First-principles data

Within PBEsol on r²SCAN geometries, slip by 1/3[2-1-10] on (0001) in SiC (space group P63mc) (4H polytype, in the shuffle set, under 3% tensile strain along the plane's normal, counting the work against that constant stress) (remark: not checked against measurements) is found to have a unstable stacking fault energy (relaxed only along the normal) of 3696 mJ/m².